DFT results

Crystal  Symmetry  Functional  Result
Ni3Pt  Pnma  r2SCAN  sizes of spin moments (with spin-orbit coupling, Pt) 0.30 μB; net spin moment (with spin-orbit coupling) 2.73 μB per formula unit
VP5O15  P21/m  r2SCAN+rVV10  elastic constant (C11) 66.4 GPa; elastic constant (C12) 23.4 GPa; elastic constant (C13) 4.1 GPa; elastic constant (C22) 99.4 GPa; elastic constant (C23) 13.6 GPa; elastic constant (C33) 34.3 GPa
Ni3IrZn4  Pmmm  r2SCAN  elastic constant (C44) 52.4 GPa; elastic constant (C55) 127 GPa; elastic constant (C66) 128 GPa
La2Ir4AsP3  P-4m2  r2SCAN  unscreened plasma energy of free electrons 3.28 eV; least unscreened plasma energy over polarisations 2.51 eV; lowest plasmon 18.14 eV; sunlight absorbed by an opaque piece 51 %; daylight through a 10 nm film 28 %; width of hyperbolic range 0.00 eV
NaPTeO5  P-1  r2SCAN  elastic constant (C11) 53.1 GPa; elastic constant (C12) 21.0 GPa; elastic constant (C13) 28.4 GPa; elastic constant (C22) 162 GPa; elastic constant (C23) 17.3 GPa; elastic constant (C33) 100 GPa
NaV(SO4)2  R-3  r2SCAN+U  net moment 0.17 μB/atom
C30H22N4O8  P-1  r2SCAN+rVV10  mean Bader basin volume (C) 9.4 Å³; mean Bader basin volume (H) 4.8 Å³; mean Bader basin volume (O) 17.5 Å³; mean Bader basin volume (N) 14.7 Å³
Ba2ZrTcO6  Fm-3m  r2SCAN  largest spin moment within a sphere 1.65 μB
NbPd12Zn3  P4/mmm  r2SCAN  mean interband ε2 from 800 to 2500 nm 51
C16H13N3S2  P21  r2SCAN+rVV10 shifted to the HSE06 gap  refractive index at 589 nm (nearly perpendicular to the bc plane) 1.71; refractive index at 589 nm (along b) 1.97; refractive index at 589 nm (at 5° from c) 2.17
Cu6VWSe8  F-43m  r2SCAN  shear modulus 18.3 GPa; Young's modulus 47.1 GPa; Poisson ratio 0.29; density 5.84 g/cm³; hydrostatic bulk modulus 37.0 GPa; universal anisotropy index 0.04
YMnFeB2  I-4m2  r2SCAN  shear modulus 93.1 GPa; Young's modulus 224 GPa; Poisson ratio 0.20; density 5.96 g/cm³; hydrostatic bulk modulus 123 GPa; universal anisotropy index 0.79
YMgPd4Zn2  R-3m  r2SCAN  interband ε2 (3 eV) 8.3; interband ε2 (5 eV) 5.2
Y3Cu2Ga  P-3m1  r2SCAN  elastic constant (C11) 122 GPa; elastic constant (C12) 52.6 GPa; elastic constant (C13) 45.3 GPa; elastic constant (C33) 130 GPa; elastic constant (C44) 35.3 GPa; elastic constant (C14) -5.9 GPa
Zr4NbIn3  I4/mcm  r2SCAN  electrons per atom (filled shells, In 5p) 2.4; band centre from the Fermi level (filled shells, In 5p) -2.14 eV
LaAuSn  F-43m  r2SCAN  mean Bader basin volume (La) 23.2 Å³; mean Bader basin volume (Au) 28.9 Å³; mean Bader basin volume (Sn) 32.4 Å³
C36H30Ge2O2  P-1  HSE06  theoretical band gap 4.93 eV
ZrFeCoP2  I-4m2  r2SCAN  resistivity times mean free path along worst axis 17.2 ×10⁻¹⁶ Ω m²
K3YPu2O9  P-3m1  r2SCAN  nearest neighbours (Pu–O) 2.01 Å; nearest neighbours (Y–O) 2.25 Å; nearest neighbours (K–O) 3.00 Å
Ag8TiS6  Pna21  r2SCAN  field gradient Vzz (Ti) 1.95 ×10²¹ V/m²; field gradient's asymmetry (Ti) 0.45; quadrupole coupling size (Ti) 11.7 MHz; highest NQR line (Ti) 2.45 MHz
La4GaSbO  Cmcm  r2SCAN+rVV10  electrons per atom (filled shells, O 2p) 4.6; band centre from the Fermi level (filled shells, O 2p) -5.25 eV
TaCoGa  P-62m  r2SCAN  quadrupole coupling size (Ga) 24.0 MHz; highest NQR line (Ga) 12.2 MHz
HfPdPtIn  F-43m  r2SCAN  energy of formation -0.85 eV/atom
Sr3Pd2Sn7  Cmmm  r2SCAN  nearest neighbours (Pd–Sn) 2.63 Å; nearest neighbours (Sr–Sn) 3.35 Å